Computed values

Calculations on Zn3CdSSe2Te (Ima2) with PBEsol yield a volume of 24.3 Å³ per atom.
With SevenNet-l3i5 (machine-learned potential), we obtain for Zr4Co3RuSi4 (P-1, no. 2) a volume of 15.3 Å³ per atom.
Calculations on Fe3CoNi6 (P21/m, no. 11) with MEAM (force field) yield a volume of 11.3 Å³ per atom.
With PBEsol, we obtain for Sc5BiTe4 (Immm, no. 71) a volume of 24.8 Å³ per atom.